Computed values

## single N-for-O substitution in an amorphous oxide with cation composition In:Ga:Zn = 5:1:6, charge 0, with N bonded to Zn at 2.03 Å, Zn at 2.05 Å, In at 2.19 Å, In at 2.19 Å
r2SCAN results
remark: a learned potential made the glass
Bader charge of that N: -1.21 e

## N-for-O substitution in amorphous In-Zn oxide with 5 In to every 1 Zn, net defect charge 0, nitrogen forming bonds of 1.87 and 1.98 Å to zinc and 2.09 Å to indium
r2SCAN results
remark: a learned potential made the glass
Bader charge of that N: -1.11 e